crystal & space group & system & functional & remark & result \\
\hline
M-type lutetium tantalate & - & gold incorporated on the tantalum sublattice, 1 in every 4 substituted & r2SCAN+rVV10 & doubtful: it includes the strain energy of another functional's geometry & substitution energy E_sub 12.7 eV \\
Ca₄InPd & C2/c & - & HSE06 & - & DOS near EF (about ±0.4 eV) 0.517 states/eV per atom \\
Al₂GaRu₁₂ & I4/m & - & PBEsol & - & computed E_gap 0.0 eV \\
Cu₂Zn₃ & Fdd2 & - & r²SCAN & - & a 8.717 Å; b-axis length 12.37 Å; unit cell dimension c 4.745 Å \\